Calculated properties

Rb2Te5 (C2/m), electrons in the conduction band by HSE06+SOC -> Seebeck coefficient at 300 K (doping 1e+18 per cm³) -521 μV/K, Seebeck coefficient at 300 K (doping 1e+19 per cm³) -328 μV/K, Seebeck coefficient at 300 K (doping 1e+20 per cm³) -162 μV/K, Seebeck coefficient at 300 K (doping 1e+21 per cm³) -40 μV/K